Calculated properties

[ωB97M-V/SMD//B3LYP-D4] transition structure of the aqueous acid hydrolysis (H3O⁺) of Al-N in the Al(NH2)2(NH3)-NHAl(NH2)2(NH3) model cluster of AlN, 3 further explicit waters, etchant at 1 mol/L, hydrolysis; at this point: Al-N breaks: Al(central)–N(leaving) Wiberg index = 0.12, IAO charge on the central Al atom = 1.44 e, charge of the departing N atom in the intrinsic atomic orbital basis = -1.05 e
[ωB97M-V/SMD//B3LYP-D4] first transition state for Al-N bond cleavage by HF with H3O⁺ in the AlN cluster model Al(OH)2(H2O)-NHAl(OH)2(H2O) in water, 3 further explicit waters, etchant at 1 mol/L, its parts already together, a path on which the metal first binds the new group; at this point: Al-F forms: Al(central)–N(leaving) Wiberg index = 0.46, IAO charge on the central Al atom = 1.49 e, charge of the departing N atom in the intrinsic atomic orbital basis = -1.04 e, WBI of the forming Al–F bond = 0.15
[ωB97M-V/SMD//B3LYP-D4] second transition state for Al–N bond cleavage in Al(NH2)2(NH3)-NHAl(NH2)2(NH3) (AlN cluster model) by HF in aqueous solution, 3 further explicit waters, etchant at 1 mol/L, a path on which the metal first binds the new group; at this point: Al-N breaks: Al(central)–N(leaving) Wiberg index = 0.14, IAO charge on the central Al atom = 1.42 e, charge of the departing N atom in the intrinsic atomic orbital basis = -1.04 e